* cubic antiperovskite Ca3SiO(2 1 0) surface, terminated by half a plane of CaSi, with Ca2O beneath, from the bulk band edges: r2SCAN ionization energy 2.66 eV